With r²SCAN+rVV10 with HSE06 band edges, we obtain for a vacancy on the antimony sublattice in ordered Ca₃SbAs₀.₅P₀.₅ (P2₁/c) (Δμ at the growth limit of lowest defect ΔHf) a formation energy ΔEf with the Fermi level at the center of the bandgap of 1.89 eV.
With r²SCAN+rVV10 with HSE06 band edges, we obtain for Sb on Se's site in Si2Se (Cmcm) (in the growth that favours it most) (remark: further charges may be stable) an E_form at the VBM (q = +1) of 1.05 eV and an E_form at the VBM (q = 0) of 0.80 eV.
Calculations on the (001) surface of TiW5 (Cmmm) (ending in TiW2 over 3 W and, on the other side, ending in 3 W over TiW2) with r2SCAN meta-GGA yield a surface energy γ̄ (mean of top and bottom surfaces) of 3.30 J/m^2 and a half the trace of the mean surface stress tensor (tensile positive) of 4.2 N/m.
With r2SCAN meta-GGA, we obtain for SrMg₂Ga₂N₄(010) (Cm) (SrMg₂Ga₂N₄-terminated, with SrMg₂Ga₂N₄ beneath) a perpendicular relaxation of the outermost strontium atoms away from the slab's central plane of -0.22 angstrom and a perpendicular relaxation of the outermost magnesium atoms away from the slab's central plane of 0.07 angstrom.
With r2SCAN meta-GGA, we obtain for ZnGa₂O₄(001) (Imma) (terminated by a half layer of Ga₂O₄, with Ga beneath) a perpendicular relaxation of the outermost oxygen atoms away from the slab's central plane of 0.20 angstrom and a perpendicular relaxation of the outermost gallium atoms away from the slab's central plane of -0.46 angstrom.
With r2SCAN meta-GGA, we obtain for the (001) surface of CoPd3Cu2 (P4/mmm) (ending in Pd over Cu, Pd and Co) a WF of 5.05 eV.
Calculations on cubic Rb₂S(331) (Rb-terminated, with S beneath) with r²SCAN+rVV10 yield a height of occupied surface states above the valence-band maximum (VBM) of 0.28 eV and a mean in-plane tensile surface stress of 0.2 N/m.
Calculations on CaYRh₂Ga(011) (Imm2) (Y-terminated, with Rh beneath and, on the other side, Ca-terminated, with Rh beneath) with r2SCAN meta-GGA yield a surface energy γ̄ (mean of top and bottom surfaces) of 1.28 J/m^2 and a half the trace of the mean surface stress tensor (tensile positive) of 1.1 N/m.
Calculations on a complex of oxygen at a substitutional site and sulfur at a substitutional site in cubic diamond (C) with r2SCAN meta-GGA (remark: O_C–S_C(0) has rearranged away from the named sites) yield a pairing energy (positive = bound) for (O_C-S_C) (q = 0) formed from O_C (q = 0) + S_C (q = 0) of 5.78 eV.
Calculations on a vacancy on the zinc sublattice in Ag₂Zn₃F₈ (C2/m) (2a position with (x, y, z) = (0, 0, 0)) with r²SCAN with HSE06 band edges (remark: further charges may be stable) yield a (-1/-2) CTL above the VBM of 2.81 eV and a (-1/-2) CTL below the CBM of 0.79 eV.
With r²SCAN with HSE06 band edges, we obtain for P on Si's site in BaSi4O9 (P321) (site 6g at 0.15 0.66 0.41, in the growth that favours it most) an E_form at the VBM (q = +1) of -2.38 eV, an E_form at the VBM (q = 0) of 3.21 eV and an E_form at the VBM (q = -1) of 7.61 eV.
With PBE0, we obtain for a complex of a calcium-on-aluminum substitution and a vacancy on the aluminum sublattice in wurtzite AlN (P6₃mc) (remark: Ca_Al–v_Al(+1) can rearrange into a lower defect; the host may rearrange around Ca_Al–v_Al(+1); the host may rearrange around Ca_Al–v_Al(0); Ca_Al–v_Al can rearrange into a lower defect) a (+1/0) CTL above the VBM of 1.75 eV.